Crystal, Functional, Remark, Result
the gas-phase reaction BEt3 + HF → BEt2F + C2H6, transition-state theory on ωB97M(2)//PBE0-D3(BJ), not checked against measurements; the barrier from the reactants' complex may be much higher, "log10(k′/s⁻¹), with k′ the pseudo-first-order rate constant at 100 Pa co-reactant and 200 °C -6.0; log10(k′/s⁻¹), with k′ the pseudo-first-order rate constant at 100 Pa co-reactant and 300 °C -4.4; log10(k′/s⁻¹), with k′ the pseudo-first-order rate constant at 100 Pa co-reactant and 400 °C -3.3"
the gas-phase reaction La(OEt)3 + H2O → La(OH)(OEt)2 + EtOH, transition-state theory on ωB97M(2)//PBE0-D3(BJ), not checked against measurements; the saddle lies below the separated products; the reactants first form a complex; the barrier from the reactants' complex may be much higher, "log10(k′/s⁻¹), with k′ the pseudo-first-order rate constant at 100 Pa co-reactant and 400 °C 6.7"